Calculations on NbNi2 (space group No. 191) with LDA yield a volume of 12.4 Å³ per atom.
Calculations on Cd6S5Se (space group R3m) with GGA-PBEsol yield an elastic Debye temperature of 211.6 K.
With r²SCAN, we obtain for PbSn3SeS3 (space group No. 38) a formation energy of -0.48 eV per atom.
Calculations on Nb3Cu2AuZn6 (space group No. 65) with optB88-vdW yield a formation energy of -0.19 eV per atom.
Calculations on SrZn3Ga (space group I4mm) with HSE yield a density of states within about 0.2 eV of the Fermi level of 0.384 states/eV per atom.
With SCAN, we obtain for Ba2SeH2 (space group No. 139) a calculated smallest direct gap of 2.460 eV.
With LDA, we obtain for TaRu2Co (space group No. 123) a volume of 13.2 Å³ per atom.
Calculations on CaCdF4 (space group No. 59) (2 + 2 superlattice) with PET-MAD-S 1.6 (machine-learned potential) yield a bulk modulus of 97 GPa.
With r²SCAN, we obtain for VW3 (space group No. 139) a density of states within about 0.4 eV of the Fermi level of 0.428 states/eV per atom.
Calculations on Zr2ZnIn (space group No. 123) with r2SCAN+rVV10 yield a calculated band gap of 0.00 eV.
Calculations on Cs2NaGaCl6 (space group No. 225) with r²SCAN yield a volume of 27.5 Å³ per atom.
With MACE-MPA-0 (machine-learned potential), we obtain for TlTeS (space group No. 1) (remark: without LO-TO splitting) a highest zone-center phonon of 295 cm⁻¹.